DFT results

Calculations on ordered ZnSe0.25S0.75 in P-43m, no. 215 with DFT-r2SCAN yield a mean static relative permittivity εs of 8.8, a mean polar optical phonon energy of 40 meV and a mean phonon frequency of 25 meV.
Calculations on Al6Ge5 in R-3c with DFT-r2SCAN yield a mean static relative permittivity εs of 37.6, a mean polar optical phonon energy of 20 meV and a mean phonon frequency of 25 meV.
Calculations on PtIn6Ga2O8 (platinum indium gallium oxide) in Fm-3m, no. 225 with DFT-r2SCAN yield a mean static relative permittivity εs of 14.4, a mean polar optical phonon energy of 58 meV and a mean phonon frequency of 35 meV.
Calculations on Sr6TiO8 (strontium titanium oxide) in Fm-3m, no. 225 with DFT-r2SCAN yield a mean static relative permittivity εs of 20.6, a mean polar optical phonon energy of 60 meV and a mean phonon frequency of 32 meV.
Calculations on beta-Zr2N2S with DFT-r2SCAN yield a mean static relative permittivity εs of 21.5, a mean polar optical phonon energy of 69 meV and a mean phonon frequency of 44 meV.
With DFT-r2SCAN, we obtain for AlCdAsSe in R3m, no. 160 a mean static relative permittivity εs of 10.2, a mean polar optical phonon energy of 31 meV and a mean phonon frequency of 22 meV.
Calculations on lithium aluminum molybdate in P-1, no. 2 with DFT-r2SCAN yield a mean static relative permittivity εs of 8.7, a mean polar optical phonon energy of 76 meV and a mean phonon frequency of 52 meV.
Calculations on chalcopyrite silver aluminium diselenide with DFT-r2SCAN yield a mean static relative permittivity εs of 8.5, a mean polar optical phonon energy of 31 meV and a mean phonon frequency of 21 meV.
With DFT-r2SCAN, we obtain for CuBS2 in I-42d, no. 122 a mean static relative permittivity εs of 9.1, a mean polar optical phonon energy of 68 meV and a mean phonon frequency of 42 meV.
With DFT-r2SCAN, we obtain for AgScSe2 in P212121 a mean static relative permittivity εs of 21.2, a mean polar optical phonon energy of 30 meV and a mean phonon frequency of 16 meV.
Calculations on wurtzite gallium monophosphide with DFT-r2SCAN yield a mean static relative permittivity εs of 11.1, a mean polar optical phonon energy of 49 meV and a mean phonon frequency of 31 meV. Experimentally, GaP (zincblende, F-43m) has a static permittivity of 11.1 (298 K).
With DFT-r2SCAN, we obtain for ordered Ga1.5Al0.5O3 in R-3, no. 148 a mean static relative permittivity εs of 12.6, a mean polar optical phonon energy of 85 meV and a mean phonon frequency of 52 meV.
Calculations on dibarium titanate in P21/c, no. 14 with DFT-r2SCAN yield a mean static relative permittivity εs of 14.5, a mean polar optical phonon energy of 45 meV and a mean phonon frequency of 36 meV.
With DFT-r2SCAN, we obtain for chalcopyrite In0.5Ga0.5P a mean static relative permittivity εs of 12.2, a mean polar optical phonon energy of 44 meV and a mean phonon frequency of 28 meV.
Calculations on ZnCu2SiSeS3 in Cm, no. 8 with DFT-r2SCAN yield a mean static relative permittivity εs of 9.5, a mean polar optical phonon energy of 36 meV and a mean phonon frequency of 27 meV.
Calculations on sodalite-type Al6Cd4O12Te with DFT-r2SCAN yield a mean static relative permittivity εs of 7.0, a mean polar optical phonon energy of 49 meV and a mean phonon frequency of 50 meV.